formula  symmetry  theory  volume [Å3/atom]
barium copper phosphide (BaCuP)  P-6m2, No. 187  PBEsol  22.3